Calculated properties

Compound, Space group, Case, Functional, Remark, Result
"HfO2(-111) (monoclinic, clean surface)", -, "surface Hf atom (bonded to 6 O, and to F of the adsorbate; 1.3 Å below the adsorbate-free surface's top heavy atom; one of 2 alike) beside intact adsorbed BF3, θ = 0.76 nm⁻²", HSE06 ΔSCF on r2SCAN+rVV10 geometries, "its lab check passed, but had no case like this; less sure for a transition metal in a compound", EB(Hf 4f7/2) − EB(substrate Hf 4f7/2) 0.27 eV
amorphous In-Ga-Zn oxide (In:Ga:Zn = 5:1:6), -, "O atom (bonded to 4 In at 2.02 to 2.58 Å), defect-free, quenched sample 6", HSE06 on r2SCAN geometries, such values missed their lab check; a learned potential made the glass, ¹⁷O quadrupole coupling constant (C_Q) 3.75 MHz
c-In2O3, -, "Pt_In defect, S6-symmetric In site, charge +2, 1 unpaired electron, free-carrier scattering excluded, 1×10²⁰ defects cm⁻³, 300 K, RTA", r2SCAN + T-matrix and Boltzmann transport, this method missed its lab check on dopants that give free carriers; the defect's scattering is probably a little low; leaves out scattering by the defect's spin or reorientation; sensitive to a small gap between the defect's levels, 50% accumulation frequency of the lattice thermal conductivity 1.5 THz; phonon MFP at 50% thermal conductivity accumulation 120 nm
HfZrO4, Pc, "Al_Hf-F_O associate, polar orthorhombic phase, Hf and Zr in alternate (001) planes, charge -1, spin 1/2, on the O site with 2 Hf and 1 Zr at a mean 2.11 Å, about C1 symmetry, nucleus: O with 2 Hf at 2.03 to 2.16 Å and 1 Zr at 2.12 Å, 3.51 Å from the atom with the most spin", PBEsol on HSE06 geometries, -, isotropic ¹⁷O hyperfine constant A_iso -17.7 MHz; A_dip(¹⁷O) (A∥ = A_iso + 2A_dip) -2.68 MHz; ¹⁷O quadrupole coupling constant 1.40 MHz; spin-up minus spin-down electron count in the atom's Voronoi cell 0.048 electrons
H/Si(111) (initially one H atop each surface Si) with 1.7 × 10¹⁴ cm⁻² of added HF, -, "recoil ejection of H from the surface, hydrogen at the very top of the slab, attached through 1 H–Si bond, recoiling perpendicularly outward, 0 K, 1.15 nm² cell", PBEsol on r2SCAN geometries, the same calculation in r2SCAN missed its lab check on differences between elements' cohesive energies, "unrelaxed binding energy of H (cost of removal as a neutral atom, all atoms fixed) 3.86 eV"
amorphous In-Ga-Zn oxide (In:Ga:Zn = 3:1:2), -, "O atom (bonded to 2 In and 1 Zn; 3.20 Å from the defect) at an O vacancy with one H 2.0 Å away (charge -1; as H on metal; the missing O was bonded to 3 In; the metals nearest to the vacant site are In at 1.7 Å, In at 1.7 Å, In at 2.2 Å, Ga at 3.6 Å and Ga at 3.6 Å)", r2SCAN, "not checked against measurements; a learned potential made the glass; metals trap two of the electrons, and in HSE06 such forms are almost never as stable as charge +1; without the cell's charged background, about 0.2 eV higher per unit of positive charge; with the core hole its sign may differ", "O 1s binding energy shift in the initial-state approximation, relative to the O mean in the pristine film -0.34 eV; initial-state contribution to the O 1s binding energy shift, referenced to the same atom with no defect present -0.07 eV"
ScAl, Pm-3m, "Pt_Sc defect, chemical-potential range limited by precipitation of the pure elements or by vacancies forming spontaneously, without other compounds as competing phases", RPBE on r2SCAN geometries, not checked against measurements; may not be converged with the cell's size, heat of solution of bulk platinum at the Sc-rich limit -0.81 eV; heat of solution of bulk platinum at the Al-rich limit -1.67 eV
dissociative ionization of gaseous WF5(SH) by electron impact to give WF5 + SH⁺ + 2 e⁻, -, -, CCSD(T)//ωB97X-D3(BJ), not checked against measurements; some of this molecule's thresholds have a large triples correction, thermochemical onset at 0 K 12.67 eV